[r2SCAN+rVV10] α-cristobalite SiO2(101) at a hydroxyl coverage of 4.9 nm⁻² (one OH per silanol Si), reaction O-H* + Ti(NEtMe)4 → O-Ti(NEtMe)3* + HNEtMe (first ligand exchange), lateral cell size 1.63 nm² (remark: the saddle covers only a later part of the step): zero-point correction to the activation barrier (from the start of the path) = 0.00 eV, change in zero-point energy from the separated reactants to the transition state = 0.07 eV
[optB88-vdW//rev-vdW-DF2] reaction Mo((CH3)3CN)2Cl2* → Mo((CH3)3CN)Cl2* + (CH3)3CN* on Mo(110) precovered with 3.4 C2H5 per nm², lateral cell area: 1.75 nm² (remark: the same calculation in rev-vdW-DF2 missed its lab check on clean surfaces' barriers; it may split as it lands): Ea from the adsorbed reactant = 0.79 eV
[r2SCAN molecular dynamics] Si0.5Ge0.5(100)-2×1 passivated with one chlorine atom per dimer atom, recoil ejection of SiCl from the surface, kick 25° from the outward normal at a random open azimuth to the group SiCl as a whole, which has 3 Si-Ge bonds to the surface and whose Si lies 2.03 Å below the highest atom, 1.22 nm² cell at 0 K, one trajectory after a recoil of 7.851 eV: backward pull on the SiCl unit 12.3 fs into the trajectory = 3.24 eV/Å, backward pull on the SiCl unit 26.2 fs into the trajectory = 3.94 eV/Å, backward pull on the SiCl unit 43.06 fs into the trajectory = 1.55 eV/Å, backward pull on the SiCl unit 63.68 fs into the trajectory = 0.67 eV/Å, backward pull on the SiCl unit 86.32 fs into the trajectory = 0.49 eV/Å, backward pull on the SiCl unit 109.57 fs into the trajectory = 0.49 eV/Å
[rev-vdW-DF2] HCO adsorbed on Ir(211) precovered with 9.1 CO per nm², 1.09 nm² cell: nearest surface Ir distance from adsorbate C = 1.97 Å, nearest surface Ir distance from adsorbate O = 2.18 Å, length of the C–H bond in the adsorbed state = 1.11 Å, length of the C–O bond in the adsorbed state = 1.26 Å
[r2SCAN] amorphous In-Ga-Zn oxide (In:Ga:Zn = 1:3:2), Zn atom (neighbours O at 1.86 and 1.89 Å; nearest metal Ga at 2.79 Å; 1.39 Å from the defect) at an O vacancy with one H 3.9 Å away (charge 0; as H on metal; the missing O was bonded to 2 Ga and 1 Zn; the metals nearest to the vacant site are Zn at 1.4 Å, Ga at 1.9 Å, Ga at 2.3 Å, Zn at 3.1 Å and Zn at 3.7 Å) (remark: a learned potential made the glass; this form is never the stable one in HSE06): local s spin magnetization inside the PAW sphere = 0.040 electrons, p-orbital spin population in the atom's PAW sphere = 0.055 electrons, d-orbital spin population in the atom's PAW sphere = 0.019 electrons
[PBEsol ΔSCF on r2SCAN+rVV10 geometries] fluorinated m-HfO2(-111) at a coverage of 18.3 F atoms nm⁻², surface Hf atom (bonded to 4 F and 4 O; 2.2 Å below the adsorbate-free surface's top heavy atom; one of 2 alike) beside reacted SF4 (split into F3S (with no bond to the surface) and F (on Hf)), at a coverage of 0.76/nm² (remark: its lab check passed, but had no case like this; the surface is metastable, as it has a lower form; other products may be lower; less sure for a transition metal in a compound): Hf 4f7/2 binding energy shift relative to the substrate peak = 0.92 eV
[r2SCAN] TiAl (space group P4/mmm, No. 123), free-standing (111) nanofilm (thickness 2.31 nm), slab of 10 atomic layers, Miller indices based on the 4-atom cell (remark: a lower magnetic state may have been missed; magnetic here, unlike the bulk, perhaps spuriously; functionals differ widely on its moments): largest atomic moment, m_max = 1.11 Bohr magnetons, minimum local magnetic moment (negative if antiparallel to the largest) = -0.28 Bohr magnetons, Σμ_i over all atoms in the 20-atom cell = 2.34 Bohr magnetons
[LDA] ZrO2, polar orthorhombic Pca21 structure, O sublattice 3.12% vacant with no charge compensation, (001) film, -2% biaxial, Zr32O62 cell, uniform reversal (polar and spacer layers interchange) (remark: not checked against measurements; an electronic state is unsure): E_reversed − E_initial (dopants fixed in place) = 6.6 meV per formula unit, ½ΔP on switching, c-axis component = 63.0 μC/cm2
[ωB97M-V/SMD//B3LYP-D4] the aqueous cleavage of the Si-Si bond of SiF3-SiH2CH3 (a cluster model of carbon-doped silicon) by HF, 3 further explicit waters, etchant at 1 mol/L, associative path (remark: this method missed its lab check): ΔG‡(25 °C, largest rise from reactants or any earlier minimum) = 127.7 kJ mol⁻¹, log10(k_Eyring/s⁻¹) per bond at 25 °C with 1 mol/L etchant = -9.6, log10 of the bimolecular Eyring rate constant per bond (L mol⁻¹ s⁻¹, 25 °C, dilute limit) = -9.6
[r2SCAN molecular dynamics] Si(110) with an on-top H monolayer (one per top Si) in which F replaces H at an areal density of 0.8 nm⁻², recoil ejection of SiF from the surface, T = 0 K, supercell area 1.25 nm², one trajectory following a 10.1 eV outward normal recoil of the whole SiF species, with its Si atom 1.31 Å deeper than the topmost atom and 3 Si–Si bonds to the surface: increase in potential energy at t = 93.6 fs = 7.38 eV, increase in potential energy at t = 120.6 fs = 7.72 eV
[HSE06] cubic Sc2O3 (space group Ia-3), Al on Sc's site next to Zr on Sc's site, in its lowest form at each charge (remark: the supercell may bias an open shell's anisotropy; not checked against measurements): change in defect formation energy at -1.5% volumetric strain under hydrostatic deformation, charge state 0 = -92 meV, change in defect formation energy at +1.5% volumetric strain under hydrostatic deformation, charge state 0 = 87 meV, strain-induced change in formation energy of the defect in charge state 0, most favourable orientation, (001) biaxial strain of -2% = -145 meV, strain-induced change in formation energy of the defect in charge state 0, most favourable orientation, (001) biaxial strain of +2% = 121 meV, formation enthalpy change of the defect in charge state 0 with uniaxial loading along [110] to -1% strain, preferred orientation = -38 meV, formation enthalpy change of the defect in charge state 0 with uniaxial loading along [110] to +1% strain, preferred orientation = 13 meV
[ωB97M-V/SMD//B3LYP-D4] cleavage of the Si–Cl bond in the Si(SiH3)3–Cl cluster model of halogen-etched silicon by HF2⁻ in aqueous solution, microsolvated with 1 extra H2O, 1 mol·L⁻¹ etchant, associative (via adduct) (remark: this method missed its lab check; no saddle was found, so a constrained structure stands in for it; with so few waters the separated reactants lie too high, so the etchant seems too reactive): G(TS2) − G(separated reactants) for the Si–Cl bond-breaking step at 25 °C = -13.1 kJ mol⁻¹
[r2SCAN+rVV10] Ru at the coincidence interface of Cu(111) with two sheets of 2H-MoS2, A = 1.04 nm² per solute, coincidence lattice of 19:12 surface meshes, azimuthal rotation 6.6°, MoS2 strained by -0.2% and -0.2% (remark: not checked against measurements; an idealized interface, with no sites tried inside the MoS2): energy change on moving the solute from a substitutional site in bulk Cu to the most stable segregation site = -0.47 eV
[ωB97M-V//ωB97X-D3(BJ)] gas-phase silylation Cu(hfac)(cod) + SiH4 → Cu(SiH3)(cod) + Hhfac, Hhfac: hexafluoroacetylacetone (enol), cod: 1,5-cyclooctadiene, hfac: hexafluoroacetylacetonate (remark: not checked against measurements): ΔH_rxn at 298 K = 144.2 kJ mol⁻¹, Gibbs free energy of reaction at 100 °C and 1 bar = 116.3 kJ mol⁻¹, Gibbs free energy of reaction at 200 °C and 1 bar = 108.8 kJ mol⁻¹, Gibbs free energy of reaction at 300 °C and 1 bar = 101.3 kJ mol⁻¹, Gibbs free energy of reaction at 400 °C and 1 bar = 93.8 kJ mol⁻¹
[B3LYP-D4/C-PCM] intermediate in the aqueous cleavage of the Si-B bond of SiH2(OH)-BH3⁻ (a cluster model of boron-doped silicon) by acid hydrolysis with H3O⁺, 3 further explicit waters, etchant at 1 mol/L, direct path with no adduct; at this point: with the bond whole: r(Si–B_leaving) = 2.225 Å
[r2SCAN with half a core hole] amorphous In-Ga-Zn-O (In:Ga:Zn = 3:2:1), O atom (neighbours Ga at 1.85 Å (which has 4 O), Zn at 1.89 Å (4 O), In at 2.17 Å (6 O)), pristine, quenched model 6, 1 eV broadening, energies calibrated against the measured ZnO peak (remark: such values missed their lab check; a learned potential made the glass): O K-edge onset energy (σ = 0.25 Mb) = 531.90 eV, O K-edge absorption centroid position in the 528–548 eV window = 538.84 eV, X-ray absorption peak energy Ep (O K edge, 1st of 2 peaks) = 535.5 eV, energy position of oxygen K-edge XANES peak 2 of 2 = 541.8 eV
[LC-ωPBE-D3(BJ)/SMD//B3LYP-D4] cleavage of Si-C in Si(OH)3-C6H5(aq) under acid hydrolysis by H3O⁺, cluster model of an as-deposited or plasma-exposed low-k dielectric film, 3 additional explicit water molecules, 1 M etchant, direct pathway without adduct formation (remark: this method missed its lab check; probably too high, as the hydronium must stay beside the bond): G(reactant complex) − G(separated reactants) at 25 °C = 22.6 kJ mol⁻¹, free energy of activation for step 1 (hydrogen transfer) relative to the separate reactants at 25 °C = 134.1 kJ mol⁻¹, G_rel (intermediate, scissile bond intact, 25 °C, zero at separated reactants) = 91.1 kJ mol⁻¹, Gibbs energy of the second transition state relative to the separated reactants (Si-O forms and Si-C breaks, 25 °C) = 113.4 kJ/mol, free energy of the product complex with respect to the isolated reactants at 25 °C = -57.2 kJ mol⁻¹
[r2SCAN on r2SCAN+rVV10 geometries] hydroxylated wurtzite ZnO(0001), with 5.6 bridging OH per nm², C atom (bonded to O and Mo, and to O of the surface) of intact adsorbed Mo(CO)6, coverage 0.92 per nm² (remark: the slab has an unscreened polarization field; a bond of the surface opens): ground-state Bader charge of C = 1.28 e
[ωB97M-V//r2SCAN+rVV10] bare GaP(110), etch step CH3Cl(g) → CH3 (on 1 P) + Cl (on 1 Ga) (CH3Cl breaking its C-Cl bond), 1.25 nm² cell (remark: not checked against measurements): reactant adsorption energy before reaction (negative means binding) = -0.60 eV, reaction energy with the separated reactants as the zero of energy = -1.80 eV
[HSE06] Ga dangling bond (backed by three N) with added NH2 near the interface of HfO2 on GaN(0001), 0.7 Å from the HfO2/Ga-face GaN(0001) interface (interface 1), on the GaN side (remark: one site in one model; the passivant also bonds to other atoms; its depth differs with its charge): total spin magnetic moment (q = 0) = 0.00 Bohr magnetons
[DD-PBE0 on HSE06 geometries] MgO, Ti-H pair (Ti_{Mg}–H_{i}), charge -1, spin 1, about C3v symmetry, nucleus: Ti with 1 H at 1.69 Å and 6 O at 2.23 to 2.25 Å, part of the defect and with the most spin (remark: transition-metal guests' couplings missed their lab check; the orbital term is left out, and may be large): ⁴⁷Ti anisotropic hyperfine coupling b (A∥ = a + 2b) = 4.16 MHz
[PBEsol] bare bixbyite In2O3(111), band of the Hf-Cl stretch of Cl bonded to Hf (mixed with the In-O stretch of O bonded to Hf and two In; the higher in wavenumber of 2 such; one mode per cell) at the reacting site after the step HfCl4 → HfCl3* + Cl*, 1.8 nm² cell (remark: the product may have lower forms): mean length of the bonds involved in the stretch = 2.311 Å
[rev-vdW-DF2] reaction Si(CH3)(N(C(CH3)(NCH3))(CH3))* → Me-amd* + SiCH3* on Co(0001), Me-amd: N,N'-dimethylacetamidinate: length of the breaking N-Si bond in the transition state = 2.60 Å, ν‡ (magnitude of the imaginary frequency, fixed slab) = 80 1/cm, Q_ads^TS (Bader, net) = -0.01 e, zero-point energy correction to the forward activation energy = -0.03 eV
[LAK on r2SCAN geometries] amorphous indium gallium oxide with an atomic In:Ga ratio of 2:1, In atom (with a share of the trapped electrons; neighbours O at 2.17, 2.20, 2.23 and 2.44 Å; nearest metal In at 2.83 Å; 1.68 Å from the defect) at an O vacancy (charge 0; the missing O was bonded to 2 In and 1 Ga; nearest metals In at 1.7 Å, In at 1.9 Å, Ga at 2.0 Å, In at 3.6 Å and In at 3.8 Å) (remark: such values missed their lab check, which had only other elements; a learned potential made the glass): ¹¹⁵In nuclear quadrupole coupling constant (C_Q) = -197 MHz, EFG asymmetry parameter η = 0.59
[HSE06] β-Ga2O3 (space group C2/m), Be on Ga's site next to Li on Ga's site, charge 0, spin 1/2, on the Ga site with 4 O at a mean 1.84 Å and the Ga site with 4 O at a mean 1.84 Å, about C1 symmetry, nucleus: Ga with 6 O at 1.94 to 2.08 Å, 1.96 Å from the atom with the most spin: nuclear quadrupole coupling constant (NQCC) of gallium-69 = 11.1 MHz, EFG asymmetry parameter η = 0.04, atomic spin population (Voronoi partitioning) = -0.005 electrons, integrated s spin density inside the atomic PAW sphere = -0.003 electrons, p-orbital spin population in the atom's PAW sphere = -0.005 electrons, d-orbital spin population in the atom's PAW sphere = 0.001 electrons
[RPBE on rescaled r2SCAN geometries] one additional Ar atom incorporated in an amorphous MoN matrix, in one cell, at the most stable site, with nearby atoms Mo 2.82, Mo 2.86, N 2.92, N 2.96, N 3.10, N 3.21, N 3.23, Mo 3.31, Mo 3.35, Mo 3.39, Mo 3.43 Å away, without zero-point energy (remark: not checked against measurements; the glass itself settled at a site, which makes this unsure; a most stable site has a host atom moved to another place, and a lower one may have been missed; a learned potential made the glass): E_sol per atom at the most stable site, Ar gas reference = 3.23 eV
[PBEsol on r2SCAN geometries] Sb2Te3, Te PKA, tetradymite structure, primary knock-on atom coordinated by 3 Sb, 140-atom simulation cell at 0 K with the r2SCAN+rVV10 lattice, Miller-Bravais recoil direction [0.93 -1 0.07 -0.01], 36° from the nearest bond direction, straight-line path passing 1.8 Å from the Sb atom 2.4 Å ahead, single 8.29 eV recoil event (remark: not checked against measurements): stored energy of the relaxed damage = 2.81 eV
[RPBE//rev-vdW-DF2] reaction H2* → 2 H* on Si-terminated tetragonal WSi2(112) precovered with 12.1 Si per nm², lateral cell area: 1.24 nm² (remark: the surface itself rearranges): Ea from the adsorbed reactant = 1.15 eV, reverse Ea relative to isolated adsorbed products = 1.54 eV, transition-state energy relative to the gas-phase reactant = 1.19 eV, ETS(covered) − ETS(clean), both relative to the gas phase = 0.44 eV
[RPBE+D4] diffusion of manganese in bulk copper (remark: the same calculation in r2SCAN missed its lab check): activation energy for diffusion (including any defect formation energy) = 2.47 eV
[rev-vdW-DF2] lone Mn adatom on biaxially stretched single-layer WSe2 (3% tensile strain) (remark: the same calculation in r2SCAN+rVV10 missed its lab check on metal adatoms; a closer site of lower spin may have been missed): E_ads (vs. isolated atom, negative = bound) = -0.537 eV
[r2SCAN+rVV10] monoclinic (P21/c) Hf0.5Zr0.5O2 with Ca on 3.12% of the cation sites and W on 3.12% of the cation sites, stress-free, one quasi-random Hf15Zr15CaWO64 cell: theoretical density = 7.932 g cm⁻³, effective frequency of the polar phonons = 342 1/cm
[HISS] near-interface oxygen vacancy in a-HfO2/a-SiO2, structural model 2, 5.4 Å into the amorphous HfO2 from interface 1, total charge 0, reaction: among the atoms of the O vacancy + H2, a step that breaks Hf-H, Hf-H, Hf-H and Hf-O and forms Hf-H, Hf-H, Hf-O, Hf-H and Hf-O (remark: one path at one site in one model; not checked against measurements): initial-state energy relative to the isolated neutral site and gas-phase H2 = -1.73 eV, final-state energy relative to the isolated neutral site and gas-phase H2 = -1.68 eV